First-principles data

Task: estimate the DFT (r2SCAN) result for NiZrGe in P-62m, no. 189.
Answer: weighted surface energy of the Wulff shape 1.642 J/m^2, equilibrium morphology flatness 1.03, particle elongation (Gibbs–Wulff construction) 1, equilibrium morphology sphericity 0.94 and energy of formation of a 5 nm nanocrystal -0.494 eV per atom

Q: What does r²SCAN+rVV10 give for LaSbS in P4/nmm (no spin)?
A: The E_f is -1.8 eV per atom.

Task: estimate the DFT (r2SCAN) result for chalcopyrite SnCdAs2.
Answer: E_f -0.2 eV per atom
In the lab, SnCdAs2 (I-42d) shows a formation enthalpy of -60.7 kJ/mol.

Task: estimate the r²SCAN+rVV10 result for Zn2CdMg2Se5 in I-4m2, no. 119.
Answer: G-modulus 20 GPa and Young's modulus 54 GPa

Q: What does band alignment in G0W0 (on r²SCAN's bands) give for the (010) face of SrTeO4 in Pbcn, no. 60 (remark: about 1.4 eV more on a face of like energy)?
A: The ionisation potential of the most stable crystal face from one-shot GW is 7.53 eV and the EA (G0W0) is 2.09 eV.

Task: estimate the r²SCAN+rVV10 result for chalcopyrite GaCuTe2.
Answer: lowest energy change on exchanging the positions of two dissimilar atoms 0.82 eV

Task: estimate the DD-RSH-CAM, as a correction to r²SCAN+rVV10 result for the (010) face of orthorhombic ZrSrO3 in Pnma, no. 62 (remark: from the mean of two faces 1.6 eV apart; about 1.6 eV more on a face of like energy).
Answer: IP (DD-RSH-CAM) 6.55 eV and DD-RSH-CAM electron affinity -0.06 eV

Q: What does DFT (r2SCAN) give for GaTi4C2 in Cmcm, no. 63?
A: The E_surf for the lowest-energy termination of the most easily formed face is 1.92 J/m^2 and the work function Φ for the most stable facet and termination is 4.12 eV.

Q: What does r²SCAN+rVV10 give for PdI2O6 in Pbca, no. 61?
A: The G-modulus is 22 GPa and the Young's modulus is 55 GPa.

Q: What does DFT (r2SCAN) give for the (210) face of FeMoB in Pnma, no. 62?
A: The energy of adsorption of H2O (r²SCAN meta-GGA) is -0.88 eV, the energy of adsorption of NH3 (r²SCAN meta-GGA) is -1.30 eV and the r2SCAN adsorption energy difference (H2O minus NH3) is 0.418 eV.

Task: estimate the DFT (r2SCAN) result for Ta5Mo3 in P4/mmm.
Answer: E_f -0.2 eV per atom

Task: estimate the DFT (r2SCAN) result for Mo3Sc2O12 in Pbcn, no. 60.
Answer: crystal density 3.06 g/cm^3, energy above the lowest-energy combination of other phases -67 meV atom⁻¹ and E_coh 6.14 eV per atom

Task: estimate the r²SCAN+rVV10 result for GaBa3N3 in P63/m, no. 176.
Answer: crystal density 5.54 g/cm^3, energy above the lowest-energy combination of other phases -4 meV atom⁻¹ and E_coh 4.20 eV per atom

Task: estimate the DFT (r2SCAN) result for AlIn2N3 in Cmc21, no. 36.
Answer: E_f -0.6 eV per atom

Q: What does r²SCAN+rVV10 give for the (11-20) surface of Cs4MgF6 in R-3c?
A: The surface energy per unit area is 0.3 J/m^2.

Q: What does r²SCAN+rVV10 give for CrSiTe3 in R-3, no. 148?
A: The layer exfoliation energy is 17.75 meV Å⁻².